Task: estimate the r²SCAN+rVV10 result for WO2 in P-6m2.
Answer: D_calc 9.72 g/cm^3, E_compound − E_competing phases 74 meV per atom and cohesive energy per atom 6.77 eV/atom
Measurements on WO2 (P21/c) find a density of 10.8 g/cm³ and a cohesive energy of 6.63 eV per atom (atomization enthalpy at 298 K, from measured heats, thermochemical cycle).

Task: estimate the r²SCAN result for zinc silicate in #122.
Answer: D_calc 4.66 g/cm^3, E_compound − E_competing phases 15 meV per atom and cohesive energy per atom 4.93 eV/atom
Measurements on Zn2SiO4 (willemite, R-3) find a density of 4 g/cm³ (specific gravity).

Q: What does r²SCAN give for RbSbTeO₆ in #74?
A: The D_calc is 5.42 g/cm^3, the E_compound − E_competing phases is -87 meV per atom and the cohesive energy per atom is 4.03 eV/atom.

Q: What does r²SCAN+rVV10 give for Cs₂SnTe₄ in #62?
A: The D_calc is 5.11 g/cm^3, the E_compound − E_competing phases is -9 meV per atom and the cohesive energy per atom is 2.93 eV/atom.
Experimentally, Cs2SnTe4 (orthorhombic) has a density of 5.04 g/cm³ (single crystal, calculated from lattice parameters, X-ray).

Task: estimate the r²SCAN result for Os₃Al₂Ge₃ in #118.
Answer: D_calc 11.74 g/cm^3, E_compound − E_competing phases 39 meV per atom and cohesive energy per atom 5.63 eV/atom

Q: What does r²SCAN give for Ba₃Ta₆Si₄O₂₆ in #189?
A: The D_calc is 6.15 g/cm^3, the E_compound − E_competing phases is -29 meV per atom and the cohesive energy per atom is 6.98 eV/atom.

Task: estimate the r²SCAN result for W3Ni3B2 in P-62m.
Answer: D_calc 13.89 g/cm^3, E_compound − E_competing phases 153 meV per atom, cohesive energy per atom 6.43 eV/atom and density of states at the Fermi level 0.18 per eV per atom

Q: What does r²SCAN give for KNiF₅ in #14?
A: The D_calc is 3.46 g/cm^3, the E_compound − E_competing phases is -28 meV per atom and the cohesive energy per atom is 3.58 eV/atom.

Q: What does r²SCAN+rVV10 give for LiZr₄S₇ in #160?
A: The D_calc is 4.08 g/cm^3, the E_compound − E_competing phases is 67 meV per atom, the cohesive energy per atom is 5.70 eV/atom and the density of states at the Fermi level is 0.26 per eV per atom.

Q: What does r²SCAN give for YMgNi2 in Fm-3m?
A: The D_calc is 5.76 g/cm^3, the E_compound − E_competing phases is 120 meV per atom, the cohesive energy per atom is 3.97 eV/atom and the density of states at the Fermi level is 0.69 per eV per atom.

Task: estimate the r²SCAN result for Al2O3 in P-3m1.
Answer: D_calc 3.34 g/cm^3, E_compound − E_competing phases 60 meV per atom and cohesive energy per atom 6.39 eV/atom
In the lab, Al2O3 (phase not stated) shows a cohesive energy of 6.386 eV per atom (heats of formation). In the lab, Al2O3 (α (corundum), R-3c) shows a density of 3.97 g/cm³ (298 K).

Task: estimate the r²SCAN+U result for PbVO₃ in #87.
Answer: D_calc 7.10 g/cm^3 and E_compound − E_competing phases 22 meV per atom

Task: estimate the r²SCAN result for Ga3AlO6 in R-3.
Answer: D_calc 5.74 g/cm^3, E_compound − E_competing phases 56 meV per atom and cohesive energy per atom 5.25 eV/atom

Q: What does vdW-DF-cx give for tantalum monocarbide in #194?
A: The D_calc is 14.43 g/cm^3, the E_compound − E_competing phases is 21 meV per atom and the density of states at the Fermi level is 0.27 per eV per atom.
When TaC (rock salt, Fm-3m) is measured, the density is 14800 kg/m³.

Task: estimate the r²SCAN+rVV10 result for Ru₂GaAl in #225.
Answer: D_calc 9.35 g/cm^3, E_compound − E_competing phases 7 meV per atom, cohesive energy per atom 5.56 eV/atom and density of states at the Fermi level 0.81 per eV per atom

Q: What does r²SCAN give for Ta6InSb in Pm-3?
A: The D_calc is 14.85 g/cm^3, the E_compound − E_competing phases is 66 meV per atom, the cohesive energy per atom is 6.64 eV/atom and the density of states at the Fermi level is 1.24 per eV per atom.

Task: estimate the r²SCAN result for Y₂CuP₂ in #194.
Answer: D_calc 5.19 g/cm^3, E_compound − E_competing phases 49 meV per atom, cohesive energy per atom 5.24 eV/atom and density of states at the Fermi level 0.30 per eV per atom

Q: What does r²SCAN+rVV10 give for Rb2HgGe in C2/m?
A: The D_calc is 4.77 g/cm^3, the E_compound − E_competing phases is 106 meV per atom and the cohesive energy per atom is 1.76 eV/atom.

Q: What does r²SCAN+rVV10 give for KOsO₃ in #148?
A: The D_calc is 6.30 g/cm^3, the E_compound − E_competing phases is 88 meV per atom and the cohesive energy per atom is 5.04 eV/atom.

Q: What does r²SCAN+rVV10 give for Cs2Te3 in Cmc21?
A: The D_calc is 4.83 g/cm^3, the E_compound − E_competing phases is -15 meV per atom and the cohesive energy per atom is 2.74 eV/atom.

Task: estimate the r²SCAN result for Ba₃Ag₄Ga₄ in #71.
Answer: D_calc 6.33 g/cm^3, E_compound − E_competing phases 89 meV per atom, cohesive energy per atom 2.94 eV/atom and density of states at the Fermi level 0.65 per eV per atom

Task: estimate the r²SCAN+rVV10 result for Mo₃Te₂Se₄ in #8.
Answer: D_calc 7.00 g/cm^3, E_compound − E_competing phases 16 meV per atom and cohesive energy per atom 4.35 eV/atom

Q: What does r²SCAN+rVV10 give for MgGe₄Se₅ in #160?
A: The D_calc is 5.41 g/cm^3, the E_compound − E_competing phases is 90 meV per atom and the cohesive energy per atom is 3.55 eV/atom.

Task: estimate the r²SCAN+U result for LiLuMo3O8 in P63mc.
Answer: D_calc 6.58 g/cm^3 and E_compound − E_competing phases 95 meV per atom